HSE06 hybrid DFT run on O vacancy with added H and F near the interface of amorphous Al2O3 on β-Ga2O3(-201), 1.1 Å into β-Ga₂O₃ from interface 1 (remark: one site in one model; its depth differs with its charge; not checked against measurements) finished: passivation reaction energy (negative if exothermic) exchanging atoms with H2 molecules and F2 molecules (Fermi level at mid-gap of β-Ga2O3) = -5.42 eV, passivation reaction energy (negative if exothermic) from HF (Fermi level at mid-gap of β-Ga2O3) = -2.51 eV
LAK on r²SCAN geometries run on a-InGaZnO (In:Ga:Zn = 1:2:1), Zn atom (bonded to 4 O at 1.96 to 2.12 Å), melt-quench model no. 8, without defects (remark: such values missed their lab check; a learned potential made the glass) finished: ⁶⁷Zn quadrupolar coupling constant C_Q = -21.2 MHz